Calculated properties

Compound & Space group & Method & Remark & Site magnetic moment (max.) [μB] & Saturation magnetization [T] & FM stabilisation energy against the most favourable competing order [meV per magnetic atom] \\
\hline
Na₂NbSi₄O₁₁ & I4/m & r²SCAN & the magnetic order is undecided & 0.46 & 0.00 & 0.0 \\